DFT results

monoclinic ordered Sc0.5Al0.5N in Pm, neutral V_Al defect (site 3 of 4), periodic cell with 32 atoms
functional: r2SCAN+rVV10
remark: doubtful: the cell, or its vacuum, may be too small for this result
net μ_spin per cell: 1 μ_B
largest on-site spin moment: 0.253 μ_B

MgZrTiO5 in Cm, neutral Zr vacancy (site 2 of 2), 48-atom cell
functional: r2SCAN+D3(BJ)-ATM
net μ_spin per cell: 4 μ_B
largest on-site spin moment: 0.673 μ_B

InAl2As3 in Cm
functional: PBEsol+D3(BJ)
computed electronic band gap: 1.20 eV

tetragonal TiHf4N4 in I4/m, (001) facet, 9.0 Å slab
functional: WC
E_vac − EF: 2.47 eV

rhombohedral Pd3Mg2Si in R-3m, Bi_Si defect, substitution level 1/4
functional: PBEsol
mean density of states in a window of roughly ±0.4 eV centred on EF: 0.288 states/eV per atom

C11b AlCr2, Be_Al defect, 20% Be doping
functional: r2SCAN
mean density of states in a window of roughly ±0.4 eV centred on EF: 0.721 states/eV per atom

Zr3MoRu2Si3 in Cm, neutral Si-on-Ru antisite, 27-atom cell, from the pure elements
functional: optB86b-vdW
remark: doubtful: it includes the strain energy of another functional's geometry
formation energy E_f: 1.48 eV

La3Ti2N6 in I4/mmm, (101) surface, 7.7 Å film
functional: r2SCAN+SOC
remark: doubtful: it includes the strain energy of another functional's geometry
surface energy: 1.25 J/m²

hexagonal Al3PtHf3Ge2 in P-62m, (10-10) facet, 11.7 Å slab
functional: HSE12s
computed electronic band gap: 0.00 eV

hexagonal Rh6ZrGe4 in P-6m2, Sn_Ge defect (6-fold site), 12.5% Sn doping
functional: HSE06
mean density of states in a window of roughly ±0.4 eV centred on EF: 0.297 states/eV per atom

Mg4ZnSe5 in R3m, (11-20) surface, 8.3 Å film
functional: SCAN
IP: 6.35 eV

orthorhombic MnReTa2 in Pmma
functional: BEEF-vdW
mean density of states in a window of roughly ±0.4 eV centred on EF: 0.363 states/eV per atom

monoclinic Ni2LaO4 in C2/c, Sr_La defect, substitution level 1/4
functional: HSE06
remark: doubtful: it includes the strain energy of another functional's geometry
substitutional energy: 2.75 eV

phi-AgIn2 in I4/mcm, Nb substituting for In, 1 in 16
functional: PBEsol
substitutional energy: 1.66 eV

tetragonal tricalcium aluminate in I4/mmm, P_O defect (next to 1 Al), substitution level 1/30
functional: HSE06
remark: doubtful: it includes the strain energy of another functional's geometry
substitutional energy: 7.60 eV

Ga6AlAs7 in R3, neutral As vacancy (site 3 of 3), 42-atom cell
functional: WC
remark: doubtful
net μ_spin per cell: 0.003 μ_B
largest on-site spin moment: 0.000 μ_B

hexagonal InAg2Au3 in P-6m2, (11-20) facet, 8.9 Å slab
functional: HSE06
mean density of states in a window of roughly ±0.2 eV centred on EF: 0.289 states/eV per atom

hexagonal Pb2KC2O6F in P6_3/mmc, ultrathin sheet, 1L nanosheet
functional: LDA
E_vac − E_CBM: 2.27 eV

NbMo4SSe9, neutral Nb-on-Mo antisite (next to 6 Se) in a sheet, 30-atom cell, from the pure elements
functional: HSE06
remark: doubtful: it includes the strain energy of another functional's geometry
formation energy E_f: -0.77 eV

orthorhombic ZnSr2LaBa in Cmcm
functional: PBEsol
formation energy per atom: -0.01 eV atom⁻¹

Pb4SSe3 in P21/m, (100) surface, 8.6 Å film
functional: r2SCAN+rVV10
E_vac − E_CBM: 3.34 eV

D019 SnTi3 in P6_3/mmc, Ga_Sn defect, substitution level 1/6
functional: PBEsol
mean density of states in a window of roughly ±0.4 eV centred on EF: 1.161 states/eV per atom

rhombohedral ordered Hg0.25Zn0.75S0.75Se0.25 in R3m, (11-20) facet, 9.8 Å slab
functional: Stillinger-Weber (force field)
surface energy: 0.95 J/m²

NiGa2O4 in Imma, N substituting for O (next to 3 Ga and 1 Ni), 1 in 16
functional: r2SCAN
remark: not the ground state
substitutional energy: 3.85 eV

Mg2Zn3S3O2 in P1
functional: MACE-MPA-0+D3(BJ) (machine-learned potential)
polycrystalline transverse sound velocity: 2.699 km s⁻¹
Debye temperature from elastic constants: 354.8 K

cubic ZrHf3CN3 in Pm-3m, neutral O_i defect, vs. pure elements, 32 atoms/cell
functional: MS2
remark: doubtful: it includes the strain energy of another functional's geometry
formation energy E_f: -0.32 eV

orthorhombic AuCaSr2 in Pnma, (010) facet, 15.5 Å slab
functional: r2SCAN+SOC
remark: doubtful: it includes the strain energy of another functional's geometry
surface energy: 0.46 J/m²

Ga5InTeSe5, neutral V_Se defect (site 1 of 5) in a sheet, periodic cell with 36 atoms
functional: LDA
IP: 5.43 eV

tetragonal Cu3Ag7 in P4/mmm, (110) facet, 8.1 Å slab
functional: r2SCAN
surface energy: 1.14 J/m²

monoclinic BiTe2 in C2/m, neutral V_Te defect (site 1 of 4), periodic cell with 36 atoms
functional: HSE06+D3(BJ)
computed largest energy gap near the Fermi level: 0.885 eV
computed energy gap between occupied and unoccupied states: 0.885 eV

Ruddlesden–Popper potassium tetrafluoronickelate(II)
functional: r2SCAN+rVV10
remark: not the ground state
formation energy per atom: -2.76 eV atom⁻¹

orthorhombic calcium metagermanate perovskite, (100) facet, 10.6 Å slab
functional: LDA
remark: doubtful: it includes the strain energy of another functional's geometry
surface energy: 1.47 J/m²